First-principles data

CoCrSe3 (space group Cmc21) by r²SCAN -> average Bader charge of Co 0.64 e, average Bader charge of Cr 1.23 e, average Bader charge of Se -0.62 e
Sr2Bi2O5 (space group Pnma) by r²SCAN -> average Bader charge of Sr 1.63 e, average Bader charge of Bi 1.65 e, average Bader charge of O -1.31 e